Computed values

Al-substituting Ru at the [001] symmetric tilt Σ5 (210) grain boundary in CsCl-type RuAl, substituting for Al 2.1 Å from the boundary plane, one antisite atom per 1.19 nm²; r2SCAN (remark: not checked against measurements); energy of the segregated solute minus that of the solute on a substitutional site in bulk RuAl: 0.07 eV